amorphous In-Ga-Zn-O (In:Ga:Zn = 2:3:1), Ga atom (bonded to 5 O; 2.68 Å from the defect) at interstitial H (charge -1; as a hydroxyl; nearest metals Zn at 2.4 Å, In at 2.5 Å, In at 2.5 Å, Ga at 2.7 Å and Ga at 2.7 Å) | HSE06 on r2SCAN geometries (remark: such values missed their lab check; a learned potential made the glass; metals trap two of the electrons, and in HSE06 such forms are almost never as stable as charge +1) | ⁷¹Ga quadrupolar coupling constant C_Q: 20.3 MHz
amorphous In-Ga-Zn-O (In:Ga:Zn = 1:2:1), Ga atom (bonded to 4 O; to 5 O without the defect; 2.13 Å from the defect) at an O vacancy (charge +2; the missing O was bonded to 2 In, 1 Ga and 1 Zn; nearest metals Ga at 2.1 Å, In at 2.3 Å, Zn at 2.6 Å, In at 3.1 Å and Zn at 3.3 Å) | r2SCAN meta-GGA (remark: such values missed their lab check; a learned potential made the glass) | ⁷¹Ga quadrupolar coupling constant C_Q: -18.4 MHz | η_Q: 0.84
amorphous ternary oxide containing gallium and zinc in a mole ratio of 5 to 1, Ga atom (neighbours O at 1.82, 1.86, 1.90 and 1.94 Å; nearest metal Ga at 2.94 Å; 2.2 Å from the defect) at an O vacancy (charge +2; the missing O was bonded to 3 Ga; nearest metals Ga at 2.2 Å, Ga at 2.3 Å, Ga at 2.4 Å, Ga at 2.9 Å and Ga at 3.3 Å) | r2SCAN meta-GGA (remark: such values missed their lab check; a learned potential made the glass) | ⁷¹Ga quadrupolar coupling constant C_Q: -23.5 MHz | η_Q: 0.25
amorphous Ga2O3, Ga atom (bonded to 5 O; to 6 O without the defect; 3.84 Å from the defect) at an O vacancy (charge +2; the missing O was bonded to 4 Ga; nearest metals Ga at 2.1 Å, Ga at 2.1 Å, Ga at 2.3 Å, Ga at 2.4 Å and Ga at 3.1 Å) | HSE06 on r2SCAN geometries (remark: such values missed their lab check; a learned potential made the glass) | ⁷¹Ga quadrupolar coupling constant C_Q: -14.6 MHz
amorphous In-Ga oxide (In:Ga = 1:5), Ga atom (bonded to 4 O at 1.81 to 1.84 Å), defect-free, quenched sample 3 | LAK on r2SCAN geometries (remark: such values missed their lab check; a learned potential made the glass) | ⁷¹Ga quadrupolar coupling constant C_Q: 15.4 MHz
amorphous ternary oxide containing indium and gallium in a mole ratio of 1 to 1, Ga atom (bonded to 4 O; 3.93 Å from the defect) at an O vacancy holding one H (charge +1; as H on metal; the missing O was bonded to 1 In and 2 Ga; nearest metals Ga at 1.6 Å, In at 2.2 Å, Ga at 2.8 Å, In at 3.4 Å and Ga at 3.6 Å) | LAK on r2SCAN geometries (remark: such values missed their lab check; a learned potential made the glass; includes a lasting rearrangement of the glass) | ⁷¹Ga quadrupolar coupling constant C_Q: 25.2 MHz
amorphous In-Ga-Zn-O (In:Ga:Zn = 1:4:1), Ga atom (with a share of the trapped electrons; neighbours O at 1.88, 1.89 and 2.01 Å; nearest metal Ga at 2.43 Å; 1.48 Å from the defect) at an O vacancy (charge 0; the missing O was bonded to 3 Ga; nearest metals Ga at 1.5 Å, Ga at 1.6 Å, Ga at 2.6 Å, Ga at 3.5 Å and Zn at 3.5 Å) | r2SCAN meta-GGA (remark: such values missed their lab check; a learned potential made the glass; the sign means little, as η is near 1) | ⁷¹Ga quadrupolar coupling constant C_Q: 28.3 MHz | η_Q: 0.96
amorphous ternary oxide containing gallium and zinc in a mole ratio of 1 to 1, Ga atom (bonded to 4 O; 3.67 Å from the defect) at an O vacancy holding two H (charge 0; as two H on metals; the missing O was bonded to 2 Ga and 1 Zn; nearest metals Ga at 1.7 Å, Ga at 2.9 Å, Ga at 3.1 Å, Zn at 3.6 Å and Ga at 3.7 Å) | LAK on r2SCAN geometries (remark: such values missed their lab check; a learned potential made the glass; includes a lasting rearrangement of the glass) | ⁷¹Ga quadrupolar coupling constant C_Q: -8.8 MHz
amorphous ternary oxide containing gallium and zinc in a mole ratio of 1 to 2, Ga atom (bonded to 4 O; 2.99 Å from the defect) at an O vacancy holding one H (charge +1; as H on metal; the missing O was bonded to 1 Ga and 2 Zn; nearest metals Ga at 1.7 Å, Zn at 2.0 Å, Zn at 2.1 Å, Ga at 3.0 Å and Zn at 3.4 Å) | LAK on r2SCAN geometries (remark: such values missed their lab check; a learned potential made the glass) | ⁷¹Ga quadrupolar coupling constant C_Q: 7.9 MHz
amorphous ternary oxide containing gallium and zinc in a mole ratio of 2 to 1, Ga atom (bonded to 4 O at 1.78 to 1.92 Å), defect-free, quenched sample 6 | r2SCAN with semicore states (remark: such values missed their lab check; a learned potential made the glass) | ⁷¹Ga quadrupolar coupling constant C_Q: -32.4 MHz
amorphous ternary oxide containing indium and gallium in a mole ratio of 1 to 2, Ga atom (bonded to 5 O; 3.29 Å from the defect) at an O vacancy holding one H (charge -1; as H on metal; the missing O was bonded to 1 In and 2 Ga; nearest metals Ga at 1.7 Å, Ga at 1.9 Å, In at 2.2 Å, In at 3.2 Å and Ga at 3.5 Å) | r2SCAN meta-GGA (remark: such values missed their lab check; a learned potential made the glass; the structure isn't a minimum in HSE06; metals trap two of the electrons, and in HSE06 such forms are almost never as stable as charge +1) | ⁷¹Ga quadrupolar coupling constant C_Q: 10.7 MHz | η_Q: 0.50